Calculated properties

formula  space group  case  functional  remark  V/N [Å³ per atom]
niobium silicide Nb<sub>3</sub>Si<sub>2</sub>  P4/mbm, tetragonal  at p = 15 GPa  MACE-MPA-0 (machine-learned potential)  -  14.9
gallium aluminum indium nitride Ga<sub>4</sub>AlInN<sub>6</sub>  R3, rhombohedral  (11-20) biaxial strain, ε = +2%  SevenNet-0 (machine-learned potential)  -  12.5
intermetallic La<sub>2</sub>ZrScGa<sub>4</sub>  P4/mmm, tetragonal  -  DFT-PBEsol  -  21.6
rubidium magnesium manganese fluoride Rb<sub>2</sub>MgMnF<sub>6</sub>  P4/mmm, tetragonal  (001) biaxial strain, ε = +1%  hybrid DFT (HSE06)  not the ground state  14.7